DFT results

BaCaZn in P4/nmm, point defect Cu_Zn, 1 out of 8 by vdW-DF2 => substitutional energy 0.30 eV
reidite (ZrSiO4) in I41/a, point defect La_Zr, 1 out of 4 by BLYP (remark: doubtful: it includes the strain energy of another functional's geometry) => substitutional energy 2.49 eV
phi-AgIn2 in I4/mcm, Ta substituting for Ag, 1 in 8 by PET-OMat-S (machine-learned potential) => substitutional energy 1.10 eV
ordered W0.5Mo0.5SSe in Pmm2, point defect I_S (next to 1 Mo and 2 W), 1 out of 8 by DFT (LDA) (remark: doubtful: it includes the strain energy of another functional's geometry) => substitutional energy 2.03 eV
Co in Fm-3m, point defect W_Co, 1 out of 27 by DFT-PBEsol => substitutional energy 0.46 eV
Li2CuAs in P-3m1, point defect Zn_Li, 1 out of 36 by DFT-HSE06 => substitutional energy 1.67 eV
MgSc6SnN8 in P-42m, S substituting for N (next to 1 Mg and 3 Sc), 1 in 16 by MACE-MPA-0 (machine-learned potential) => substitutional energy 0.24 eV
ordered In2.5Al0.5N2As in P3m1, point defect Cd_In (site 1 of 5), 1 out of 15 by DFT-r2SCAN => substitutional energy 0.03 eV